First-principles data

[PBEsol on HSE06 geometries] all-amorphous HfO₂-on-InGaZnO₄ stack, O vacancy with added 2 H (charge +2; 5.1 Å into the amorphous InGaZnO4 from the interface; nearest its centre are H at 1.3 Å, H at 1.4 Å and O at 1.8 Å) in a stack (remark: atoms' shifts narrowly missed their lab check; one small model of the interface; includes a wider rearrangement of the stack; the passivant doesn't stay bonded at the defect): initial-state contribution to the defect-induced In 3d binding-energy shift of an atom 3.6 Å from the defect's center = 0.81 eV, initial-state O 1s core-level shift (CLS) in binding energy due to the defect for a single atom at 3.7 Å from its centre (lower in value of 2 inequivalent sites there) = 0.15 eV, defect-induced initial-state O 1s binding-energy shift for one atom 3.7 Å from the defect center (higher-valued of 2 site types at that distance) = 0.29 eV, initial-state contribution to the defect-induced In 3d binding-energy shift of an atom 3.9 Å from the defect's center = 0.68 eV, initial-state contribution to the defect-induced Zn 2p binding-energy shift of an atom 4.0 Å from the defect's center = 0.63 eV, initial-state O 1s core-level shift (CLS) in binding energy due to the defect for a single atom at 4.1 Å from its centre (lower in value of 2 inequivalent sites there) = 0.58 eV